DFT results

formula & space group & system & method & remark & result \\
\hline
orthorhombic Ti2Ge3Si & C2221 & point defect Ar_i & r2SCAN meta-GGA & with one Ge atom pushed out of its site, with the framework broken & single-atom argon binding energy in the host -8.47 eV \\
cubic Gd3Ni6Si2 & Im-3m & - & r2SCAN meta-GGA & - & calculated band gap Eg 0.00 eV \\
CuBe15O16 & Cm & (041) surface & r2SCAN meta-GGA & - & surface energy per unit area 1.38 J/m^2 \\
orthorhombic TaIr & Pmma & - & r2SCAN meta-GGA & - & elongation of the equilibrium morphology 1.05; equilibrium morphology flatness 1; mean specific surface energy of the Wulff polyhedron 2.61 J/m^2; formation energy of a 5 nm nanoparticle -0.314 eV/atom; particle sphericity from the Wulff construction 0.94 \\
orthorhombic Mg2GeSe4 & Pnma & - & r2SCAN+rVV10 & - & atomic volume 23.6 Å³ per atom \\
triclinic Zr15SbO32 & P1 & - & PBE0 & - & calculated band gap Eg 1.94 eV \\
Mn5Si3-type Zr5Si3 & P63/mcm & (10-12) surface & r2SCAN meta-GGA & - & surface energy per unit area 1.88 J/m^2 \\
CdC2S2O6F6 & R-3 & - & HSE06+D3 & - & ΔEf -1.52 eV/atom \\
HoVO3 & Pnma & (121) surface & r2SCAN+U & - & adsorption energy of CO at a cation site -0.86 eV \\
monoclinic Na2ReO3 & C2/m & - & HSE06 hybrid DFT & - & calculated direct band gap 3.18 eV \\
Hg2Ru2O7 pyrochlore & - & - & r2SCAN meta-GGA & - & maximum on-site magnetic moment 1.30 Bohr magnetons; μ_0M_s 0.00 T; lowest energy among non-FM spin configurations, referenced to FM -119 meV per magnetic atom \\
trigonal Ca2VO3 & P-3m1 & - & HSE06 hybrid DFT & - & maximum on-site magnetic moment 2.23 Bohr magnetons; μ_0M_s 0.00 T; lowest energy among non-FM spin configurations, referenced to FM -101 meV per magnetic atom \\
ZnSnAsP & Cc & - & the study of doping limits (r2SCAN+rVV10, against HSE06's band edges) & - & n-type pinning energy below the CBM 0.07 eV; p-type pinning energy relative to the VBM -0.13 eV; doping limit (lesser of n-type and p-type) -0.13 eV \\
Zr2MoPd & Fm-3m & (110) surface & the study of adsorption in HSE06+D4 (starting from r2SCAN's structures) & - & energy of adsorption of CO from the D4-corrected HSE06 hybrid functional -2.869 eV \\
orthorhombic HfSnO4 & Cmmm & - & r2SCAN meta-GGA & - & compression modulus 216 GPa \\
tetragonal Mg2PdAg & P4/mmm & - & r2SCAN meta-GGA & - & mass per unit volume 6.48 g/cc; E_hull (compound itself excluded from the hull) 0 meV/atom; atomization energy per atom 3.07 eV/atom; DOS(EF) 0.32 per eV per atom \\
tetragonal Ga4GeSb2Se & I-42m & point defect C_i & the study of a defect (r2SCAN, against HSE06's band edges) & - & mid-gap defect formation energy in the most favourable chemical-potential limit 3.51 eV; interstitial E_f at EF = Eg/2 (elemental chemical potential) 3.51 eV \\
orthorhombic HfAu3 & Pmmn & - & r2SCAN meta-GGA & - & mass per unit volume 17.84 g/cc; E_hull (compound itself excluded from the hull) -12 meV/atom; atomization energy per atom 4.66 eV/atom; DOS(EF) 0.41 per eV per atom \\
cubic InGa7As8 & F-43m & point defect Ni_i & r2SCAN, against HSE06's band edges & - & EC − ED 0.74 eV; distance of the deepest charge transition level from the closer band edge 0.31 eV \\
monoclinic SrMgAs2O7 & P21/c & (1 0 0)-oriented surface & r2SCAN meta-GGA & - & surface energy per unit area 0.76 J/m^2 \\
monoclinic LiSnTe2 & C2/c & (2 4 -1)-oriented surface & r2SCAN meta-GGA & - & E_vac − EF 4.80 eV \\
rhombohedral NaPt4S8 & R-3m & - & r2SCAN+rVV10 & - & ΔEf -0.51 eV/atom \\
hexagonal Pd2Au3In3 & P-62m & (0001)-oriented surface & RPBE & - & E_vac − EF 4.10 eV \\
orthorhombic Sr3Ni2Al9 & Immm & - & r2SCAN+rVV10 & - & ΔEf -0.29 eV/atom \\